KAsTe2 (R-3m) by DFT (r2SCAN) -> optical dielectric constant 14.08
rock-salt scandium monoarsenide by a learned potential, quasi-harmonic to first order, on a structure that the potential relaxed and DFT didn't -> MLIP-predicted c-axis CTE at 300 K 9.1 10⁻⁶/K
GaSi6SCl (P3m1), temperature: 300, bands: hse06, carriers: electrons, doping: 19 by phonons at Γ and the response to a field (r2SCAN+rVV10) -> εs (AMSET input) 9.1, effective polar-optical-phonon (POP) energy 30 meV
ZrNF (P21/c) by r2SCAN+D4 -> density 5.46 g/cm3, energy above the convex hull of competing phases -95 meV per atom
Rb2SnTe5 (I4/mcm) by r2SCAN+rVV10 -> magnetic moment 0.00 μB/atom
Ta5Sb4 (I4/m) by DFT (r2SCAN) -> computed Eg 0.00 eV
marcasite-type RuTe2 (Pnnm) by hybrid DFT (HSE06) -> computed direct gap Eg^dir 1.71 eV
CaLa3Sb4 (Pm-3m) by DFT (r2SCAN) -> magnetic moment 0.00 μB/atom